## GeN2H4F2 (space group C2/m)
the Bethe-Salpeter equation for an X-ray absorption spectrum (on r2SCAN's bands) results
N K-edge XANES first-peak cross section (BSE): 2.96 Mb

## Li5NCl2 (space group R-3m)
the Bethe-Salpeter equation for an X-ray absorption spectrum (on r2SCAN's bands) results
N K-edge XANES first-peak cross section (BSE): 2.89 Mb

## strontium nitride iodide (space group R-3m)
the Bethe-Salpeter equation for an X-ray absorption spectrum (on r2SCAN's bands) results
N K-edge XANES first-peak cross section (BSE): 2.75 Mb

## K2Zn(NH2)4 (space group P-1)
the Bethe-Salpeter equation for an X-ray absorption spectrum (on r2SCAN's bands) results
remark: at one of N's 4 sites
N K-edge XANES first-peak cross section (BSE): 1.14 Mb

## zirconium nitride fluoride (space group P21/c)
the Bethe-Salpeter equation for an X-ray absorption spectrum (on r2SCAN's bands) results
N K-edge XANES first-peak cross section (BSE): 1.70 Mb

## CdGaON (space group Pca21)
the Bethe-Salpeter equation for an X-ray absorption spectrum (on r2SCAN's bands) results
N K-edge XANES first-peak cross section (BSE): 0.95 Mb

## Ti2Ba5N6 (space group P-1)
the Bethe-Salpeter equation for an X-ray absorption spectrum (on r2SCAN's bands) results
remark: at one of N's 6 sites
N K-edge XANES first-peak cross section (BSE): 1.81 Mb

## mercurous nitrate (space group P21)
the Bethe-Salpeter equation for an X-ray absorption spectrum (on r2SCAN's bands) results
remark: at one of N's 4 sites
N K-edge XANES first-peak cross section (BSE): 7.26 Mb